DFT results

compound; space group; method; remark; bulk elastic modulus [GPa]
cubic NbCo₄Ag; F4̄3m; DFT-LDA; -; 244
cubic ZrCo₂Al; Pm3̄m; MACE-MPA-0 (machine-learned potential); -; 157
monoclinic Ag₂Al₂S₃O; C2; MACE-MPA-0 (machine-learned potential); doubtful: the cell is unstable against strain in DFT; 46
Y3AsS2; Immm; DFT (PBEsol); -; 95